Calculated properties

Compound & Symmetry & System & Method & Remark & Result \\
\hline
ordered Ge$_{0.75}$Si$_{0.25}$ & P3m1 & - & hybrid DFT (HSE06) & - & calculated E$_g$ 0.58 eV \\
CdCaBr$_4$ & P2/m & - & r2SCAN+D4 & - & V/N 31.0 Å³/atom \\
AlTi$_3$N & Pm$\bar{3}$m & uniaxial ε_[110] = +3%, ε$_⊥$ = 0 & DFT (PBEsol) & - & average nearest-neighbor distance ⟨d$_{NN}$⟩ 2.224 Å; shortest Al nearest-neighbour distance 2.889 Å; first-shell Al bond distance (max.) 2.976 Å \\
OsPAs & Pmn21 & at 8 GPa & GW (G₀W₀@PBE) & - & calculated E$_g$ 1.04 eV \\
Y$_2$Ca$_2$CAs$_2$ & P$\bar{6}$m2 & - & DFT (PBE) & doubtful & electronic density of states near the Fermi level (within about 0.2 eV) 0.100 states/eV per atom \\
GaCuSSe & P3m1 & (11$\bar{2}$0) plane strained biaxially by -0.5% & PBE+D3 & - & electronic density of states near the Fermi level (within about 0.2 eV) 0.258 states/eV per atom; Fermi velocity averaged over the Fermi surface 2.404 10⁵ m/s \\
Ti$_2$PbBaO$_6$ & Fm$\bar{3}$m & - & DFT (PBEsol) & - & Poisson's ratio (Voigt–Reuss–Hill average) 0.257; longitudinal wave speed c$_L$ in a polycrystal 6.734 km s⁻¹; transverse acoustic velocity v$_T$ in polycrystalline form 3.852 km s⁻¹; θ$_D$ from elastic constants 552.2 K \\
ScTaIn2As2 & F222 & under biaxial strain of +1.5% in the (001) plane & DFT (PBE) & - & electronic density of states near the Fermi level (within about 0.2 eV) 0.484 states/eV per atom \\
TiSeN$_2$S & I$\bar{4}$m2 & - & DFT (PBEsol) & - & theoretical density 4.407 g/cm3; average nearest-neighbor distance ⟨d$_{NN}$⟩ 2.069 Å; cell parameter a 3.514 Å; c lattice constant 11.41 Å; mean distance between the titanium site and the 4 closest atoms 1.957 Å \\
ordered Sn$_{0.125}$Si$_{0.875}$C & Cm & -4.5% strain applied along the [001] axis & PET-OMat-S (machine-learned potential) & - & V/N 10.8 Å³/atom \\
PtSnS$_4$ & C2/m & - & DFT-LDA & - & calculated E$_g$ 0.47 eV \\
ordered Sn$_{0.5}$Ge$_{0.5}$ & P6$_3$mc & - & MACE-MPA-0 (machine-learned potential) & - & second-order elastic constant C$_{44}$ 20.57 GPa \\
AlGaZnO$_4$ & Imma & (001) plane strained biaxially by +2.4% & DFT (PBEsol) & doubtful & hole effective mass m$_h$* harmonically averaged over directions 1.709 m₀ \\
HfTaSi & Pnma & - & AM05 & - & V/N 17.2 Å³/atom \\
Zn$_4$CdMgS$_6$ & R3m & - & DFT-LDA & - & cell parameter a 3.827 Å; c lattice constant 56.84 Å; theoretical density 4.082 g/cm3; average nearest-neighbor distance ⟨d$_{NN}$⟩ 2.320 Å; shortest S nearest-neighbour distance 2.288 Å; first-shell S bond distance (max.) 2.483 Å \\
ordered AlP$_{0.25}$Sb$_{0.75}$ & Pmm2 & (001) plane strained biaxially by +1% & DFT (PBEsol) & - & cell parameter a 4.276 Å; unit-cell edge length b 8.576 Å; c lattice constant 5.905 Å; theoretical density 3.866 g/cm3; average nearest-neighbor distance ⟨d$_{NN}$⟩ 2.534 Å; shortest Sb nearest-neighbour distance 2.648 Å \\